DFT results

r2SCAN+rVV10 gives BaBiSb(011) surface [P21/m] a specific surface energy of 0.55 J m⁻².

r2SCAN gives a neutral N vacancy (V_N) in MgNbN2 [P63/mmc] a change in net spin moment caused by a single vacancy of 1.54 μ_B.

HSE06+D3 gives molybdenum sulfide selenide [P63mc] a magnetic moment of 0.00 μB per atom.

r2SCAN gives HfZr2N2 [Immm] an average volume per atom of 14.4 A^3/atom.